DFT results

Zn2SnO4 (P4122) with 6.25% of the O sites occupied by Cl (3.1×10²¹ cm⁻³), periodic array of neutral dopants, site beside 3 Zn and 1 Sn, at the undoped r2SCAN lattice, no spin-orbit coupling; HSE06 on r2SCAN geometries (remark: not checked against measurements); Fermi level position above the CBM (pristine host, same electron density, compensating jellium): 2.056 eV
quartz-type GeO2, F at the O position paired with interstitial H, charge 0, C1 symmetry; HSE06 at r2SCAN's lattice; hydrogen–germanium bond distance in the defect center: 1.487 Å; fluorine–germanium bond distance in the defect center: 1.726 Å
amorphous In-Ga oxide (In:Ga = 2:1), In atom (bonded to 6 O at 2.13 to 2.25 Å) (the higher in coupling of 2 such), defect-free, quenched sample 4; r2SCAN (remark: such values missed their lab check, which had only other elements; a learned potential made the glass; the sign means little, as η is near 1); ¹¹⁵In quadrupolar coupling constant C_Q: 60 MHz; quadrupolar asymmetry parameter ηQ: 0.96
β-Ga2O3 [#12], Ti at the Ga position paired with interstitial H, charge +1, spin 1/2, on the Ga site with 6 O at a mean 2.00 Å, about C1 symmetry, nucleus: O with 2 Ga at 1.83 to 1.93 Å and 1 Ti at 1.99 Å, 1.99 Å from the atom with the most spin; r2SCAN on HSE06 geometries; eQV_zz/h at the ¹⁷O nucleus: -3.73 MHz; net unpaired spin inside the atomic Voronoi polyhedron: 0.021 electrons
intermediate in the aqueous oxidation of the Si-Si bond of SiH(OSiH3)(SiH3)-SiH3 (a cluster model of silicon's native oxide) by H2O2 with HF, 3 further explicit waters, etchant at 1 mol/L, its parts already together, multistep oxidation; at this point: adduct; B3LYP-D4/C-PCM; silicon–silicon separation along the bond to the leaving group: 2.363 Å
subsurface oxygen occupying an interstitial position in Si-terminated PtSi(011), axes b < a < c, 1.3 O atoms/nm², most stable site 2.37 to 4.73 Å deep; rev-vdW-DF2 (remark: this method missed its lab check on pure metals); E_abs (O reference: H2O(g) − H2(g), exothermic if < 0): 1.69 eV
gaseous Al2(NEt2)2H4, from the crystal with space group P21/c, 2 formula units per primitive cell; rev-vdW-DF2; lowest harmonic frequency: 8 1/cm
BN in the cubic F-43m structure with 1.56% of the B atoms replaced by Sn (1.3×10²¹ cm⁻³), periodic array of neutral dopants, at the undoped r2SCAN lattice, no spin-orbit coupling; HSE06 on r2SCAN geometries (remark: this method missed its lab check); optical mass m_opt of the unperturbed host bands filled to the same electron concentration: 0.407 mₑ; unscreened Drude plasma frequency of the pure host with equivalent rigid-band electron doping: 2.12 eV
solution-phase oxidation of the Si-Si linkage of Si(OH)3-Si(SiH3)(GeH3)2 (a molecular cluster representing SiGe) by HO2⁻ in water, 3 further explicit waters, etchant at 1 mol/L, multistep oxidation; r2SCAN-D4/SMD//B3LYP-D4 (remark: this method missed its lab check; the change with temperature is unreliable); per-bond log10 TST rate (rate in s⁻¹) for 1 M etchant at T = 80 °C: 6.4
Al7BN8 [Cm], Bi on B's site, an ordered alloy; DD-RSH-CAM; photoluminescence linewidth at 300 K for recombination of a conduction-band electron with the defect in charge state +1: 0.60 eV
amorphous In-Ga-Zn oxide (In:Ga:Zn = 1:1:4), O atom (bonded to 2 In and 2 Zn at 2.02 to 2.19 Å), defect-free, quenched sample 6; r2SCAN (remark: such values missed their lab check; a learned potential made the glass; the sign means little, as η is near 1); C_Q(¹⁷O): -2.63 MHz; quadrupolar asymmetry parameter ηQ: 0.98
HfO2/SiO2 on Si(110), O atom (bonded to 1 Si at 1.59 Å and 1 Hf at 1.97 Å with an angle of 129°; 3.0 Å from the defect's centre; 0.3 Å into the amorphous SiO2 from the SiO2/HfO2 interface nearest the channel's upper face) at an O vacancy (charge 0; 0.9 Å into the amorphous HfO2 from the SiO2/HfO2 interface nearest the channel's upper face) in a stack; r2SCAN ΔSCF on HSE06 geometries (remark: atoms' shifts narrowly missed their lab check; one small model of the interface); O 1s core-level shift relative to the same atom in the defect-free structure: -0.04 eV
Si-I, substitutional Pt paired with interstitial Na, charge 0, spin 1/2, about C1 symmetry, nucleus: Si with 1 Pt at 2.33 Å and 3 Si at 2.33 to 2.38 Å, 2.33 Å from the atom with the most spin; HSE06 (remark: the ground state is unsure; the isotropic part lacks core polarization); isotropic ²⁹Si hyperfine parameter A_iso: -64.2 MHz; ²⁹Si dipolar hyperfine coupling T (A∥ = a_iso + 2T): -17.0 MHz
α-cristobalite SiO2(101) with 4.9 Q3 silanols (single Si-OH) per nm², reaction O-Ta(NMe2)4* + OH → O-Ta(NMe2)3(OH)* + NMe2 (ligand's substitution by a radical; following O-H* + Ta(NMe2)5 → O-Ta(NMe2)4* + HNMe2; the grafted Ta is bonded to one O of the surface), 1.63 nm² cell; HSE06-D3(BJ)//r2SCAN+rVV10 (remark: not checked against measurements; a lower path may exist; an electron probably moves on adsorption; the saddle may be that of another motion; the surface has already gained unpaired spins); activation energy from the adsorbed state: 0.88 eV; overall reaction barrier, maximum energy rise from any state to a subsequent state, including product desorption: 0.92 eV
O-site F dopant in amorphous InGaZnO (In/Ga/Zn = 3/1/1), at an O site originally bonded to Zn at 1.96 Å, Zn at 2.06 Å, In at 2.08 Å, Zn at 2.14 Å; HSE06 (relaxed in HSE06) (remark: a learned potential made the glass; not checked against measurements; one site in one model); Fermi level, counted upwards from the conduction band minimum, at which the ion takes two electrons and parts into a neutral O vacancy and a distant ion (charge +1): 0.85 eV
In-Ga-Zn oxide (amorphous, 2:1:2 metal atomic ratio), O atom (bonded to 1 In, 1 Ga and 1 Zn; 3.58 Å from the defect) at interstitial H (charge -1; as a hydroxyl; nearest metals In at 2.6 Å, In at 2.7 Å, Ga at 2.7 Å, In at 2.8 Å and In at 3.0 Å); HSE06 on r2SCAN geometries (remark: such values missed their lab check; a learned potential made the glass; it may ionize in a larger cell; metals trap two of the electrons, and in HSE06 such forms are almost never as stable as charge +1; includes a lasting rearrangement of the glass); C_Q(¹⁷O): 6.29 MHz
Si30C10O55H30 supercell representing OSG (SiCOH) with 1 terminal methyl per 3 Si, reaction Si-CH3 + HBr → Si-Br + CH4 of one molecule with one Si-CH3 bond, at one 1.83 Å bond picked as typical, with the attacked Si bonded to 3 O and 1 C, and the leaving C to 3 H and 1 Si at angles of 109°, 111° and 112° to the bond; transition-state theory on r2SCAN+rVV10 (remark: not checked against measurements; the glass is a bond-switching model; no tunnelling or back reaction); log10 of the pre-exponential factor in s⁻¹ at 25 °C, including the zero-point contribution: 12.1; log10 of the rate constant in s⁻¹ from the pre-reaction complex at 400 °C: -2.2; common logarithm of the rate per bond in s⁻¹ at sorption equilibrium with 1 bar of gas at 400 °C: -7.9; log10 of the pre-exponential factor in s⁻¹ at 400 °C, including the zero-point contribution: 12.2; log10 of the rate constant in s⁻¹ from the pre-reaction complex at 900 °C: 3.9; common logarithm of the rate per bond in s⁻¹ at sorption equilibrium with 1 bar of gas at 900 °C: -2.1
α-Al2O3 [#167], Ca at the Al position paired with a vacancy on the O sublattice, charge 0, spin 1/2, about C1 symmetry, nucleus: O with 4 Al at 1.87 to 1.98 Å, 3.28 Å from the atom with the most spin; HSE06; smallest-magnitude principal value of the ¹⁷O hyperfine tensor: -31.7 MHz; ¹⁷O HFC principal value Aii (second largest in magnitude): -31.8 MHz; oxygen-17 hyperfine interaction tensor eigenvalue farthest from zero: -50.8 MHz; A_iso^core(¹⁷O): 4.42 MHz
a shorted capacitor of tetragonal (P4mm) BaTiO3 (001) between Pt(001) electrodes, 17 cation planes thick, ending in TiO2, fcc Pt strained to fit the film, abrupt single-domain model, with Sn in place of all the outermost cations at its top interface, polarized toward the top interface; LDA on r2SCAN+rVV10 geometries (remark: not checked against measurements; carriers spilled into the film in r2SCAN+rVV10, so barriers and fields reflect a pinned band edge, not the interface in the reference capacitor); Φn(top interface) − Φn(stoichiometric top interface): 1.59 eV
Ca-Si co-doped h-BN-like Al0.75Sc0.25N (4.17% Ca, 4.17% Si of cation sites), constrained to be planar, stress-free, one quasi-random Al32Sc12Si2Ca2N48 cell; HSE06 on r2SCAN+rVV10 geometries (remark: not checked against measurements); total energy relative to the wurtzite structure: 131.7 meV per formula unit
ZB GaAs, Cu at the Ga position paired with interstitial Li, charge -1, C3v symmetry; r2SCAN; Li–Cu bond length at the defect (64-site supercell, single k-point): 2.397 Å; total spin magnetic moment: 0 μB
perovskite-type SrTiO3 in which neodymium replaces 1 of the strontium atoms and aluminum replaces 1 of the titanium atoms in 8 formula units, one quasi-random cell, stress-free, space group P1, pseudocubic axes a ≤ b ≤ c; r2SCAN+rVV10 (remark: not checked against measurements); cell parameter a: 3.868 Å; unit-cell dimension b: 3.881 Å; c lattice parameter: 3.882 Å; V/f.u.: 58.27 Å³; average cation–anion–cation bond angle between linked octahedra: 170.1 degrees; largest cell-angle deviation Δθ_max from 90°: 0.2 degrees
gas-phase reaction Pt(CH3)2(cod) + Al(CH3)2Cl → Pt(CH3)Cl(cod) + Al(CH3)3, cod: 1,5-cyclooctadiene; PW6B95-D3(BJ)//ωB97X-D3(BJ) (remark: not checked against measurements; the saddle lies below the separated products; part of the path wasn't followed, so the barrier may be higher); 298 K enthalpy of the transition structure on the singlet PES relative to infinitely separated reactants: -6.1 kJ mol⁻¹
hydroxylated In2O3 (bixbyite) (111), 3.4 bridging OH/nm^2, reaction O-H* + WF6 → O-WF5* + HF (first ligand exchange), 1.78 nm² cell; r2SCAN+rVV10 (remark: other bonds change too); bond distance of the new W-O bond in the product state: 1.75 Å
reaction Co(iPr-amd)2* → Co(iPr-amd)* + iPr-amd* on Si-terminated CoSi2(111) precovered with 0.7 iPr-amd per nm², 1.49 nm² cell, iPr-amd: N,N'-diisopropylacetamidinate; harmonic transition-state theory on rev-vdW-DF2 (remark: this method missed its lab check on clean surfaces' barriers; a lower path may have been missed; only an estimate, as no saddle converged; may be too fast, as any rise to the separated fragments isn't counted); decadic logarithm of the forward rate coefficient in s⁻¹ at 200 °C: -4.6; decadic logarithm of the forward rate coefficient in s⁻¹ at 300 °C: -1.3; decadic logarithm of the forward rate coefficient in s⁻¹ at 400 °C: 1.0; log10 of the probability of reaction per impinging gas molecule at 300 °C, provided the layer does not block it: -12.8
the reaction SiH3CH3* → SiH2CH3* + H* on Si-terminated NbSi2(10-12) precovered with 7.8 CH3O per nm², 1.53 nm² cell; harmonic transition-state theory on rev-vdW-DF2 (remark: this method missed its lab check on clean surfaces' barriers; the surface itself rearranges; an adsorbed state may be short-lived; the layer rearranges into a higher form than its reference, and a lower one may exist; the barrier may be far too high, as the top wasn't joined to the reactant; no saddle, as the path falls straight to the products); decadic logarithm of the forward rate coefficient in s⁻¹ at 200 °C: -1.3; decadic logarithm of the forward rate coefficient in s⁻¹ at 300 °C: 0.7; decadic logarithm of the forward rate coefficient in s⁻¹ at 400 °C: 2.1; common logarithm of the rate constant of the back reaction in s⁻¹ per site, at 300 °C and unit coverages: 7.3
amorphous In-Ga-Zn oxide (In:Ga:Zn = 2:3:1), O atom (bonded to 1 In, 1 Ga and 1 Zn; to 2 In, 1 Ga and 1 Zn without the defect; 2.61 Å from the defect) at interstitial H (charge -1; as a hydroxyl; nearest metals Zn at 2.4 Å, In at 2.5 Å, In at 2.5 Å, Ga at 2.7 Å and Ga at 2.7 Å); r2SCAN (remark: such values missed their lab check; a learned potential made the glass; metals trap two of the electrons, and in HSE06 such forms are almost never as stable as charge +1); C_Q(¹⁷O): 4.57 MHz; quadrupolar asymmetry parameter ηQ: 0.75
rhodium (111) surface, bare before adsorption, with 12.1 × 10¹⁴ F atoms/cm² adsorbed, 0.75 nm² cell; r2SCAN+rVV10 (remark: a rebuilt layer, which a real surface needn't reach; from a provisional projection; r2SCAN+rVV10's magnetism here may be an artefact); mean F-Rh ICOHP for added fluorine bonded to 2 Rh: -2.22 eV; mean fluorine–rhodium bond order (ICOBI) for added fluorine bound to 2 Rh: 0.27
low-density a-InGaZnO4 model with ρ = 4.75 g·cm⁻³, In atom (bonded to 5 O; 3.20 Å from the defect) at an O vacancy (charge +2; the missing O was bonded to 2 In and 1 Ga; nearest metals Ga at 2.1 Å, In at 2.3 Å, In at 3.2 Å, In at 3.2 Å and Zn at 4.0 Å); r2SCAN (remark: such values missed their lab check, which had only other elements; a learned potential made the glass; includes a lasting rearrangement of the glass); ¹¹⁵In quadrupolar coupling constant C_Q: -255 MHz; quadrupolar asymmetry parameter ηQ: 0.85
ordered Hf0.5Zr0.5O2 [#7], La at the Hf position paired with Ta at the Hf position, polar orthorhombic phase, Hf and Zr in alternate (001) planes, charge -1, spin 1/2, about C1 symmetry, nucleus: Ta with 7 O at 1.97 to 2.32 Å, part of the defect and with the most spin; r2SCAN on HSE06 geometries (remark: transition-metal guests' couplings missed their lab check; the orbital term is left out, and may be large; the isotropic part lacks core polarization; in a test radical the isotropic part was over 25% off the all-electron value); dipolar hyperfine coupling constant of ¹⁸¹Ta (T in A∥ = a_iso + 2T): -59.7 MHz
the reaction AlI2* → AlI* + I* on Al-terminated D023-ZrAl3(110); harmonic transition-state theory on optB88-vdW//rev-vdW-DF2 (remark: the same calculation in rev-vdW-DF2 missed its lab check on barriers); decadic logarithm of the forward rate coefficient in s⁻¹ at 200 °C: 10.7; decadic logarithm of the forward rate coefficient in s⁻¹ at 300 °C: 11.0; decadic logarithm of the forward rate coefficient in s⁻¹ at 400 °C: 11.2; common logarithm of the rate constant of the back reaction in s⁻¹ per site, at 300 °C and unit coverages: 11.6
amorphous indium-zinc oxide (1:2 In:Zn), Zn atom (bonded to 4 O at 1.94 to 2.00 Å), defect-free, quenched sample 3; HSE06 on r2SCAN geometries (remark: such values missed their lab check; a learned potential made the glass); ⁶⁷Zn quadrupole coupling C_Q (eQV_zz/h): -6.1 MHz